Calculated properties

According to r2SCAN, Ba3Hf2Se7 in Cmmm, no. 65 has an Eg (r2SCAN, no SOC) of 0.59 eV.
According to r2SCAN, Rb2Ag2HfTe4 in C222, no. 21 has an Eg (r2SCAN, no SOC) of 1.70 eV.